Computed values

| Compound | Symmetry | Case | Method | Remark | Result |
|---|---|---|---|---|---|
| bare Al(100) surface | - | removal of one surface atom as Al(g), surface area of 1.27 nm² per cell | rev-vdW-DF2//r²SCAN+rVV10 | not checked against measurements; an upper bound | removal energy of the most easily removed site found, with surface species providing any ligands 3.69 eV |
| β-Si3N4(0001) surface with 6.0 NH2/nm² and 6.0 NH/nm² | - | reaction N-SiCl3* + N2H4 → N-SiCl2(NHNH2)* + HCl (co-reactant's ligand exchange; following N-H* + SiCl4 → N-SiCl3* + HCl; the grafted Si is bonded to one NH of the surface), A = 1.50 nm² per surface cell | HSE06-D3(BJ)//r²SCAN+rVV10 | not checked against measurements | adsorption energy of the reactant before it reacts (negative values mean binding) -0.63 eV; energy change from the separated reactants to the separated products, at the energetically preferred site found 0.21 eV |
| GaSb (gallium(III) antimonide) | #216 | antiphase boundary on (110), p = 2×10²⁰ cm⁻³ | HSE06 on r²SCAN geometries | not checked against measurements; the cell has little or no gap | planar fault energy 202 mJ/m² |
| indium zinc oxide (amorphous, 1 In per 1 Zn) | - | O atom (bonded to 2 In and 2 Zn; 2.90 Å from the defect) at an O vacancy holding two H (charge 0; as two H on metals; the missing O was bonded to 4 In; nearest metals In at 2.1 Å, In at 2.2 Å, In at 2.2 Å, In at 2.3 Å and Zn at 3.5 Å) | r2SCAN | such values missed their lab check; a learned potential made the glass; the sign means little, as η is near 1 | ¹⁷O quadrupolar coupling constant C_Q 3.64 MHz; quadrupolar asymmetry parameter η_Q 0.91 |
| gas-phase dissociative electron attachment e⁻ + InMe2(OSiH3) → InMe(OSiH3) + CH3⁻ | - | - | PBE0-D3(BJ)//ωB97X-D3(BJ) | not checked against measurements | 0 K thermochemical limit for the reaction 2.61 eV |
| a-SiO2 (4.1 OH/nm²) | - | band of the antisymmetric C-H stretch of CH3 bonded to Si (4 modes per cell) at the reacting site after the step O-H* + O-SiMe2(NMe2)* → (O)2SiMe2* + HNMe2 (earlier: SiMe2(NMe2)2 binds at O-H and loses NMe2 as HNMe2), in-plane cell area of 1.5 nm² | PBEsol | one small patch, and a learned potential made the glass; the product may have lower forms | bond length averaged over the stretching bonds 1.103 Å |
| adsorbed CO on the Si-terminated (011) facet of PtSi (axes chosen so that b < a < c) | - | - | detailed balance with unit sticking on RPBE//rev-vdW-DF2 | the same calculation in rev-vdW-DF2 missed its lab check on binding energies | log10(k_d/s⁻¹) for desorption at 200 °C 12.4; log10(k_d/s⁻¹) for desorption at 300 °C 12.8; log10(k_d/s⁻¹) for desorption at 400 °C 13.2 |
| gas-phase reaction e + GeHF2 → GeF2 + H⁺ + 2e | - | - | CCSD(T)//ωB97X-D3(BJ) | not checked against measurements | 0 K thermochemical limit for the reaction 14.60 eV |